Crystal, System, Functional, Remark, Result
Si(111) surface with each topmost Si atom bonded to one H atom, "etch step H(g) → H (on the site's neighbour Si), with none of the surface's bonds parted (the first reaction of H• near the Ge-Si back bond of (*Si)GeH2(OH)), A_cell = 1.15 nm²", HSE06-D3(BJ)//r²SCAN+rVV10, "its k-points omit Γ, so the gap may be too wide", "calculated electronic gap of the starting thin slab model, counting surface states 1.85 eV; vacuum-referenced highest occupied eigenvalue of the slab prior to the step -5.58 eV; lowest unoccupied level of the slab relative to the vacuum level before reaction -3.73 eV; calculated thin-slab band gap including surface states with the products adsorbed 0.95 eV"
α-cristobalite SiO2(101) with a single-silanol density of 4.9 nm⁻², "reaction O-SiH2(NHtBu)* + O → O-SiH(NHtBu)* + OH (hydrogen abstraction by a radical; following O-H* + SiH2(NHtBu)2 → O-SiH2(NHtBu)* + tBuNH2; the grafted Si is bonded to one O of the surface), A_cell = 1.63 nm²", HSE06-D3(BJ)//r²SCAN+rVV10, -, "calculated E_gap (thin slab, incl. surface states, before reaction) 6.12 eV; position of the slab's highest filled level on the vacuum scale prior to the reaction step -7.12 eV; slab LUMO energy relative to vacuum before the reaction step -1.00 eV; calculated electronic gap of the thin slab model with its surface states following the reaction and release of any volatile product 2.91 eV; highest occupied level of the slab relative to the vacuum level after the reaction and removal of any gaseous product -5.35 eV; position of the reacted slab's lowest empty electronic state relative to E_vac after release of any product gas -2.44 eV"